Simulation summary

When K2LiF3 (C2/c) is calculated with PBEsol (remark: doubtful: the cell and its end members may not have kept one structure), the formation energy referenced to the Fm-3m phases of KF and LiF is 109.2 meV atom⁻¹.